First-principles data

Fe4RuHf [F-43m] was studied in TPSS, where its average DOS within approximately ±0.2 eV of the Fermi level equals 0.884 states/eV per atom, its spin polarization around the Fermi energy equals -17.41 % and its largest single-site spin moment (m_max) equals 2.340 Bohr magnetons. Within TM, AgPd2Sr2 [Immm] is found to have an E_f of -0.40 eV atom⁻¹.